Computed values

[GGA-PBE] cubic VFeSb, (110) face, slab thickness = 6.1 Å (remark: doubtful): surface energy γ = 1.84 J/m^2
[GGA-PBE] Al2 Cu1 [P-3m1], (10-10) face, slab thickness = 7.5 Å: surface energy γ = 1.00 J/m^2
[MACE-MPA-0 (machine-learned potential)] Ce1 O3 Sr1 [P3m1], (11-20) face, slab thickness = 5.8 Å: surface energy γ = 0.84 J/m^2
[r2SCAN+rVV10] Ni2Cu3 [C2/m], (100) surface, 10.8 Å film (remark: doubtful: it includes the strain energy of another functional's geometry): surface energy γ = 2.60 J/m^2